[PET-OMat-S (machine-learned potential)] GeSn7 [P-43m], neutral Sn vacancy (next to 1 Ge and 3 Sn), 32-atom cell, Sn-rich: formation energy = 1.50 eV
[LDA] ordered Cd0.5Hg0.25Zn0.25Te [P3m1, #156], Hg_Cd⁰ center (site 2 of 2), 32-atom cell, from the pure elements (remark: doubtful: it includes the strain energy of another functional's geometry): formation energy = 0.47 eV
[GGA-PBEsol] CsKBrI [Pmm2], neutral Br vacancy, under +1% of biaxial strain in the (100) plane (on the ordered crystal's own axes), 32-atom cell, from the pure elements: formation energy = 3.93 eV
[r2SCAN+rVV10] ordered MoSe0.5Te1.5 [P3m1, #156], V_Te⁰ center (site 3 of 3), 24-atom cell, from the pure elements: formation energy = 2.97 eV
[r²SCAN] VNbN2 [Pmm2, #25], neutral vanadium on the Nb site, 32-atom cell, from the pure elements (remark: doubtful: it includes the strain energy of another functional's geometry): formation energy = 0.05 eV
[r²SCAN] ordered Cd0.5Mg0.25Zn0.25S0.75Te0.25 [Pm, #6], Cd_Zn⁰ center, 32-atom cell, from the pure elements: formation energy = 0.37 eV
[rSCAN] AlGaInAs3 [P3m1, #156], Al_As⁰ center (next to 3 Al and 1 Ga), 24-atom cell, from the pure elements (remark: doubtful: it includes the strain energy of another functional's geometry): formation energy = 3.11 eV
[r²SCAN] Zn3SSeTe [P3m1], neutral Zn vacancy (next to 1 S and 3 Se), 36-atom cell, from the pure elements: formation energy = 3.33 eV
[GGA-PBEsol] FeCrB4 [P-6m2, #187], V_B⁰ center (site 1 of 2), 24-atom cell, from the pure elements: formation energy = 2.76 eV
[GGA-PBEsol] NiMn3F8 [P2/m, #10], V_Mn⁰ center (site 2 of 2), 24-atom cell, from the pure elements (remark: doubtful): formation energy = 1.32 eV
[GGA-PBEsol] Pb3SnSe4 [Pm-3m, #221], V_Pb⁰ center, 32-atom cell, from the pure elements: formation energy = 2.04 eV
[rev-vdW-DF2] 2H-niobium disulphide [P6_3/mmc, #194], B_i⁰ center, 24-atom cell, Nb-rich: formation energy = -0.24 eV
[PBEsol+D3(BJ)] ordered MgGe0.5Si0.5N2 [P2_1, #4], V_Mg⁰ center (site 1 of 2), 32-atom cell, from the pure elements (remark: doubtful: it includes the strain energy of another functional's geometry): formation energy = 6.98 eV
[PBE+D3(BJ)] PtSeTe [P3m1, #156], Te_Se⁰ center, 27-atom cell, from the pure elements: formation energy = 0.13 eV
[optB88-vdW] ordered InTe0.5Se0.5 [P1, #1], V_Te⁰ center (site 1 of 4), 32-atom cell, from the pure elements (remark: doubtful: it includes the strain energy of another functional's geometry): formation energy = 1.09 eV
[PBE+D3(BJ)] ordered MoSSe0.5Te0.5 [P3m1, #156], Se_S⁰ center (site 1 of 2), under -3% of biaxial strain in the (0001) plane, 24-atom cell, from the pure elements: formation energy = 0.57 eV
[GGA-PBE] ScNbO4 (scandium niobate) [P2_1, #4], V_O⁰ center (next to 1 Nb), 24-atom cell, from the pure elements: formation energy = 5.10 eV
[SevenNet-l3i5+D3(BJ) (machine-learned potential)] ordered MoS1.5Se0.5 [P3m1, #156], V_Mo⁰ center (next to 6 S), 24-atom cell, from the pure elements: formation energy = 5.02 eV
[GGA-PBE] shandite-type In2Ni3S2, Ni_In⁰ center (6-fold site), 28-atom cell, from the pure elements: formation energy = 2.06 eV
[PET-OMat-S (machine-learned potential)] ordered GaSb0.25As0.75 [P-43m, #215], Ga_As⁰ center, 32-atom cell, from the pure elements: formation energy = 1.55 eV
[GGA-PBE] ordered Ge0.625Si0.375 [P1, #1], V_Si⁰ center (site 1 of 6), 32-atom cell, Si-rich: formation energy = 2.01 eV
[GGA-PBE] LaB6 (lanthanum hexaboride) [Pm-3m, #221], La_i⁰ center, 28-atom cell, La-rich: formation energy = 10.02 eV
[MACE-MPA-0+D3(BJ) (machine-learned potential)] ordered Hf0.25Zr0.25Ti0.5Se2 [Pm, #6], V_Se⁰ center (site 4 of 8), 24-atom cell, from the pure elements: formation energy = 2.50 eV
[rSCAN] hexagonal ditantalum nitride [P-31m, #162], V_N⁰ center (site 1 of 2), 27-atom cell, N-rich (remark: doubtful: it includes the strain energy of another functional's geometry): formation energy = 3.59 eV
[GGA-PBEsol] AlIn2Sb3 [I-4m2, #119], Sb_In⁰ center, 30-atom cell, from the pure elements: formation energy = 1.44 eV
[LAK] Hf3S2Se3Te [P3m1], neutral Te vacancy, 36-atom cell, from the pure elements (remark: doubtful: it includes the strain energy of another functional's geometry): formation energy = 2.25 eV
[GGA-PBE] ordered NbAs0.5P0.5 [Imm2, #44], V_Nb⁰ center (next to 4 As and 2 P), under +2% of biaxial strain in the (001) plane ({001} on the underlying tetragonal axes), 36-atom cell, from the pure elements: formation energy = 3.78 eV
[SevenNet-0 (machine-learned potential)] BaSnF4 (barium tetrafluorostannate) [P4/nmm, #129], V_F⁰ center (next to 4 Ba), 24-atom cell, from the pure elements (remark: doubtful: it includes the strain energy of another functional's geometry): formation energy = 4.91 eV
[MACE-MPA-0 (machine-learned potential)] ScYSi2O7 [C2, #5], Li_i⁰ center, 33-atom cell, from the pure elements: formation energy = -0.13 eV
[LDA] Mg2TiGeO6 [R3], neutral Cu interstitial, 40-atom cell, from the pure elements: formation energy = 4.08 eV
[LDA] NiCo3Si8 [Pm-3m, #221], V_Si⁰ center, 24-atom cell, from the pure elements (remark: doubtful: it includes the strain energy of another functional's geometry): formation energy = 2.92 eV
[LDA] Bi3TeSe2 [P3m1, #156], V_Bi⁰ center (site 6 of 6), 36-atom cell, from the pure elements (remark: doubtful): formation energy = 2.41 eV